Calculated properties

ordered In$_2$Si$_{1.5}$Ge$_{0.5}$O$_7$ (R$\bar{3}$m); PBEsol; polycrystalline longitudinal sound velocity: 7.501 km s⁻¹; transverse acoustic velocity v$_T$ in polycrystalline form: 3.877 km s⁻¹; elastic-constant Debye temperature T$_D$: 603.1 K
Ta-Cr-Co compound Ta$_2$CrCo (Fm$\bar{3}$m); MACE-MPA-0 (machine-learned potential); polycrystalline longitudinal sound velocity: 5.217 km s⁻¹; transverse acoustic velocity v$_T$ in polycrystalline form: 2.563 km s⁻¹; elastic-constant Debye temperature T$_D$: 350.9 K
Mo-Fe-Co-Pb compound MoFeCoPb (F$\bar{4}$3m); PET-OMat-S (machine-learned potential); polycrystalline longitudinal sound velocity: 4.020 km s⁻¹; transverse acoustic velocity v$_T$ in polycrystalline form: 1.638 km s⁻¹; elastic-constant Debye temperature T$_D$: 224.0 K
ytterbium silver ruthenium silicide (Yb$_2$AgRu$_3$Si$_4$) (C222); PBEsol; polycrystalline longitudinal sound velocity: 5.155 km s⁻¹; transverse acoustic velocity v$_T$ in polycrystalline form: 2.835 km s⁻¹; elastic-constant Debye temperature T$_D$: 369.3 K
ordered PbGe$_{0.25}$Sn$_{0.75}$ (P$\bar{4}$3m); PET-OMat-S (machine-learned potential); polycrystalline longitudinal sound velocity: 2.612 km s⁻¹; transverse acoustic velocity v$_T$ in polycrystalline form: 1.298 km s⁻¹; elastic-constant Debye temperature T$_D$: 128.3 K
Mn-Pt-Ga compound MnPt$_2$Ga (P4/mmm); PBEsol (remark: not the ground state); polycrystalline longitudinal sound velocity: 4.652 km s⁻¹; transverse acoustic velocity v$_T$ in polycrystalline form: 2.411 km s⁻¹; elastic-constant Debye temperature T$_D$: 330.5 K
ordered Ti$_4$Zn$_{0.5}$Cd$_{0.5}$ (Cmmm); PBEsol (remark: doubtful: it relaxed to a cell whose proportions differ from the given one's by over 8%); polycrystalline longitudinal sound velocity: 5.359 km s⁻¹; transverse acoustic velocity v$_T$ in polycrystalline form: 2.586 km s⁻¹; elastic-constant Debye temperature T$_D$: 339.4 K
Ga$_5$BP$_6$ (Pmm2); PBEsol; polycrystalline longitudinal sound velocity: 6.509 km s⁻¹; transverse acoustic velocity v$_T$ in polycrystalline form: 3.836 km s⁻¹; elastic-constant Debye temperature T$_D$: 478.7 K
Ta-Cu compound TaCu$_3$ (Pm$\bar{3}$m); EAM (force field); polycrystalline longitudinal sound velocity: 4.558 km s⁻¹; transverse acoustic velocity v$_T$ in polycrystalline form: 2.192 km s⁻¹; elastic-constant Debye temperature T$_D$: 316.4 K
InSnIBr$_2$ (C2/m); PBEsol; polycrystalline longitudinal sound velocity: 2.004 km s⁻¹; transverse acoustic velocity v$_T$ in polycrystalline form: 1.069 km s⁻¹; elastic-constant Debye temperature T$_D$: 107.2 K
Sn2Si5Ge (Pm); PET-OMAD-S (machine-learned potential); polycrystalline longitudinal sound velocity: 5.357 km s⁻¹; transverse acoustic velocity v$_T$ in polycrystalline form: 2.979 km s⁻¹; elastic-constant Debye temperature T$_D$: 344.2 K
Fe5Ir (Cmmm); PBEsol; polycrystalline longitudinal sound velocity: 5.486 km s⁻¹; transverse acoustic velocity v$_T$ in polycrystalline form: 2.941 km s⁻¹; elastic-constant Debye temperature T$_D$: 430.0 K